DFT results

Compound & System & Method & Remark & ⁶⁷Zn NQCC (C_Q) [MHz] & EFG tensor asymmetry \\
\hline
amorphous InGaZnO$_{4}$ (a-InGaZnO$_{4}$) & Zn atom (bonded to 5 O; 2.60 Å from the defect) at interstitial H (charge +1; as a hydroxyl; nearest metals Ga at 2.3 Å, Ga at 2.4 Å, Zn at 2.6 Å, Zn at 2.6 Å and Ga at 2.9 Å) & r²SCAN & such values missed their lab check; a learned potential made the glass & -29.3 & 0.35 \\